r²SCAN gives Ca3MgIn12 [P4/mmm] a partial DOS of Ca 3d states at E_F per eV and Ca atom of 0.38, a partial DOS of In 5s states at E_F per eV and In atom of 0.094 and a partial DOS of In 5p states at E_F per eV and In atom of 0.30.
r²SCAN gives SrZnIn [#187] a bare intraband plasma frequency ħω_p of 4.70 eV, a lowest bare plasma energy over all polarisations of 3.61 eV, a first (lowest) plasmon energy of 10.83 eV, a localized surface plasmon resonance quality factor −ε_1/ε_2 at 633 nm of 0.69, a solar absorptivity of the opaque material of 38 % and a visible light transmission (VLT) through a 10 nm film of 42 %.